Computed values

At the DFT-r2SCAN level, InGa2AlAs4 (P-42m, No. 111) shows a wavenumber of the lowest-lying optical phonon at the Brillouin zone centre (negative if imaginary) of 66.26 1/cm, a mean phonon thermal conductivity κ_ph at a temperature of 300 K of 23.73 W m⁻¹ K⁻¹, a lattice thermal conductivity κ_⊥ (normal to c) at room temperature of 23.43 W m⁻¹ K⁻¹, a lattice contribution to the c-axis thermal conductivity at room temperature of 24.33 W m⁻¹ K⁻¹ and a mean phonon thermal conductivity κ_ph at room temperature, excluding phonon-isotope scattering of 23.96 W m⁻¹ K⁻¹.